LAK on r2SCAN geometries gives an O atom (bonded to 1 In, 1 Ga and 1 Zn; 1.84 Å from the defect) at interstitial H (charge -1; as a hydroxyl; nearest metals Zn at 2.3 Å, Zn at 2.4 Å, Ga at 2.6 Å, In at 2.6 Å and In at 3.0 Å) in amorphous In-Ga-Zn oxide (In:Ga:Zn = 1:3:2) (remark: such values missed their lab check; a learned potential made the glass; metals trap two of the electrons, and in HSE06 such forms are almost never as stable as charge +1) a C_Q(¹⁷O) of 4.71 MHz.
rev-vdW-DF2 predicts that the band of the Si-H stretch of SiH bonded to three Si (2 modes per cell) beside the reacting site before the step Ge2H6(g) → GeH3* + GeH3* (at two bonded surface atoms (bare Si and bare Ge)) on otherwise hydrogen-covered silicon (110) face (computational cell 1.3 nm² in area) has an average length of the stretching bonds of 1.509 angstrom.
r2SCAN ΔSCF on r2SCAN+rVV10 geometries predicts that a C atom (bonded to 3 H and C; one of 2 alike) of intact adsorbed Hf(MeCp)2Me(OMe) on Ru(0001) with one hcp-bound O atom per four top-layer Ru atoms (2×2 periodicity) (at a coverage of 0.57/nm²) (remark: its lab check passed, but had no case like this; at best metastable, as a reacted form is lower) has a C 1s binding energy (referenced to the Fermi level, calibrated to one measured line) of 284.49 eV.
r2SCAN + one-dimensional multiphonon theory with HSE06 coupling gives a copper-for-zinc substitution in zinc blende ZnSe (spin magnetic moments of 1 and 0 μB in charge states 0 and -1, respectively) (remark: from an extrapolated curve; other routes probably dominate; such values missed their lab check badly, and real capture can be far faster) a hole trapping cross-section at 300 K, direct multiphonon mechanism, trap charge -1 before capture of 8.7e-17 cm².
RPBE predicts that F interstitial transport along the (011) twin in MnP-structured NiSi (remark: not checked against measurements; some host atoms leave their sites in the lowest form) has a diffusion barrier along [100] of 0.79 eV and a diffusion barrier along [01-1] of 0.62 eV.
ωB97M-V/SMD//B3LYP-D4 gives the aqueous Si-Si bond oxidation reaction Si(SiH3)F2-SiH3 + H2O2 (cluster model of silicon) (1 extra explicit H2O, 1 M etchant, multistep oxidation) (remark: this method missed its lab check) a free energy of the pre-reaction complex with respect to the isolated reactants at 25 °C of 22.4 kJ/mol, a relative Gibbs energy of TS1 (Si-O formation, 25 °C, separated reactants taken as zero) of 75.9 kJ/mol, a relative Gibbs energy of intermediate 1 (adduct, 25 °C, separated reactants = 0) of 66.5 kJ/mol, a Gibbs energy ΔG of transition state 2 (transfer of hydrogen) relative to the infinitely separated reactants at 25 °C of 98.7 kJ/mol, a second-intermediate free energy referenced to the free reactants (adduct, 25 °C) of 69.5 kJ/mol and a product-complex free energy at 25 °C, referenced to the free reactants of -532.0 kJ/mol.
optB88-vdW//rev-vdW-DF2 predicts that CC(O)O_ads on iridium (100) (remark: the same calculation in rev-vdW-DF2 missed its lab check) has a formation energy E_f with respect to gaseous CH4, H2O and H2 of 3.05 eV.
r²SCAN gives an H atom (of a hydroxyl; nearest O at 0.972 and 2.31 Å; its O has Ga at 1.91 Å (which has 4 O), In at 2.34 Å (6 O)) at an O vacancy holding two H (charge +2; as one H on metal and a hydroxyl; the missing O was bonded to 2 In and 1 Ga; nearest metals In at 2.0 Å, In at 2.1 Å, Ga at 2.8 Å, Ga at 3.0 Å and Ga at 3.4 Å) in amorphous indium gallium zinc oxide with an atomic ratio of In:Ga:Zn = 3:2:1 (remark: such values missed their lab check, which had only other elements; a learned potential made the glass) a NQCC C_Q for ²H of 0.283 MHz and an asymmetry parameter η of the electric field gradient tensor of 0.06.
r²SCAN predicts that a complex of a lanthanum-for-hafnium substitution and a lanthanum-for-hafnium substitution in ferroelectric orthorhombic HfO2 (minimum-energy configuration at every charge state) (remark: the pair may not be bound; not checked against measurements) has a lowest eigenvalue of the elastic dipole tensor in charge state -2, with the Fermi level at the VBM (positive for lattice expansion) of 34.1 eV, an intermediate principal double-force moment of the defect (elastic dipole, positive = expansive), charge -2, Fermi level at the top of the valence band of 38.9 eV and a largest principal value of the elastic dipole tensor in charge state -2 with the Fermi level at the VBM (positive for lattice expansion) of 53.1 eV.
RPBE on r2SCAN geometries predicts that tantalum diffusion by exchange with a vacancy in AlSc [Pm-3m] (substitutional on the Al site, paired with an Al vacancy, chemical potentials limited by the elemental phases or spontaneous vacancy formation, competing compounds neglected) (remark: the same calculation in r2SCAN missed its lab check; the whole cell distorts, so it may depend on the cell's size; an upper bound; diffusion in real samples may be far faster) has an Ea for diffusion, equilibrium cv, Sc-rich of 3.05 eV and an Ea for diffusion, equilibrium cv, Al-rich of 3.92 eV.
ωB97X-V predicts that an intermediate of the gas-phase ligand exchange Mo(N(CH3)2)4 + SiH2I2 → Mo(N(CH3)2)3I + SiH2IN(CH3)2 (singlet, with both the old and the new bonds) has a Mo–N distance (bond broken in the reaction) of 2.27 angstrom, a Mo–N Mayer BO (bond cleaved in the reaction) of 0.35, a Si–I distance (bond broken in the reaction) of 2.53 angstrom, a Si–I Mayer BO (bond cleaved in the reaction) of 0.90, a molybdenum–iodine distance for the bond that the reaction forms of 3.11 angstrom and a bond order (Mayer) of the Mo–I bond formed on going from reactants to products of 0.39.
RPBE on rescaled r2SCAN geometries predicts that a free-standing 0.59 nm thick (001) film of TaAs [I41md] (4 atomic layers, unlike faces with the top one Ta-terminated, with 8.4 O atoms/nm² adsorbed in an ordered layer on the top face) has an electronic density of states D(EF) per atom of the conducting material of 0.355 states/(eV atom).
PBEsol on r2SCAN geometries gives Re on Zr's site in amorphous Ru50Zr50 (mean over sites) (remark: not checked against measurements; a learned potential made the glass; only 1 site gave a value) a substitution energy with bulk Re and bulk Zr as reference states of 1.98 eV.
harmonic transition-state theory on rev-vdW-DF2 predicts that SiBr2CH3* dissociating to CH3* + SiBr2* on Mo/Si-terminated tetragonal MoSi2 (110) (remark: this method missed its lab check on barriers) has a 200 °C forward rate constant, log10(k/s⁻¹) of -3.1, a 300 °C forward rate constant, log10(k/s⁻¹) of -0.4, a 400 °C forward rate constant, log10(k/s⁻¹) of 1.5 and a lg(k_rev/s⁻¹) at 300 °C, site-normalised, unit coverages of 4.4.
HSE06 on r2SCAN geometries gives an In atom (bonded to 4 O; to 5 O without the defect; 2.14 Å from the defect) at an O vacancy with one H 2.7 Å away (charge -1; as H on metal; the missing O was bonded to 3 In; the metals nearest to the vacant site are Ga at 1.6 Å, In at 2.1 Å, In at 2.1 Å, In at 2.2 Å and In at 3.9 Å) in amorphous In-Ga-Zn oxide (In:Ga:Zn = 10:1:1) (remark: such values missed their lab check, which had only other elements; a learned potential made the glass; it may ionize in a larger cell; metals trap two of the electrons, and in HSE06 such forms are almost never as stable as charge +1) a ¹¹⁵In nuclear quadrupole coupling constant (C_Q) of 220 MHz.
r²SCAN gives Sc at the coincidence interface of Cu(111) with bcc Ta(110) (most stable site, one solute atom per 0.78 nm², matched at 14:10 surface cells, rotated by 10.2°, Ta strained by 3.1% and -2.7%) (remark: an idealized interface, with no sites tried inside the Ta) a shortest Sc–Cu interatomic distance involving the solute of 2.58 angstrom, a q_Bader of the Sc solute of 1.52 e and a Sc solute Voronoi volume of 13.2 Å3.